DFT results

G₀W₀@r2SCAN run on K4CdO3 (Cc, #9) finished: computed electronic energy gap E_g in the G0W0 approximation = 3.20 eV
HSE06, as a correction to r2SCAN+rVV10 run on MgHfO3 (R3c), (11-20) surface (remark: about 0.4 eV less on a face of like energy) finished: ionization energy (HSE06) = 8.39 eV, EA (HSE06, most stable surface) = 1.42 eV
DFT-r2SCAN run on KCa2Si3O8(OH) (P-1, #2) finished: compression modulus = 92 GPa
DFT-r2SCAN run on Mg16Hf7MoO32(110) slab (C2/m, #12) finished: surface energy = 1.15 J m-2
DFT-r2SCAN run on RbGeS2 (Pnma), neutral S vacancy finished: net magnetic moment of the vacancy supercell relative to the pristine supercell = 0.00 Bohr magnetons
DFT-r2SCAN run on Hf15SiO32 (P1) finished: ΔE_f = -3.71 eV atom⁻¹
r2SCAN+rVV10 run on Cu2HgSiS4 (Pmn21) finished: mean specific surface energy of the Wulff polyhedron = 0.49 J m-2, E_f of a 5 nm nanoparticle = -0.416 eV atom⁻¹
DFT-HSE06 run on Sr6LaCr(BO3)6 (R-3) finished: computed band gap = 5.32 eV
r2SCAN+rVV10 run on BiSc6Se5 (C2/m) finished: modulus of elasticity in shear = 45 GPa, modulus of elasticity in tension = 115 GPa
DFT-r2SCAN run on δ-Ni2Al3 (P-3m1) finished: ΔE_f = -0.64 eV atom⁻¹; vs experiment: formation enthalpy = -282.4 kJ/mol (hexagonal, 298 K)
DFT-r2SCAN run on V4Ru5Zn(01-12) slab (R-3m, #166) finished: surface energy = 2.77 J m-2
DFT-r2SCAN run on YSi3 (I4/mmm), interstitial Ni finished: single-atom nickel binding energy in the host = 1.06 eV, ΔV_rel(Ni_i) = 7.5 Å³, change in total magnetization of the cell upon insertion of one Ni atom = 0.00 Bohr magnetons
DFT-r2SCAN run on Sr7Pb3N2 (I4/mmm, #139) finished: net spin moment = 0.00 Bohr magnetons per atom
DFT-HSE06 run on NdAlO3 perovskite (R-3c, #167) (remark: 4f levels left out) finished: computed minimum direct band gap = 5.79 eV, computed energy gap including spin-orbit interaction = 5.71 eV
DFT-r2SCAN run on Sm2CoGa8(113) slab (P4/mmm, #123), no spin finished: surface energy = 1.09 J m-2
DFT-r2SCAN run on Hf4MnN2 (Cmcm, #63) finished: volume per atom = 14.7 Å^3/atom